DFT results

According to r2SCAN+rVV10, C₂₄H₂₂Na₂O₁₂P₄ (001) (P1̄) (top layer Na, then O, from the bulk band edges) has an EA of 2.61 eV.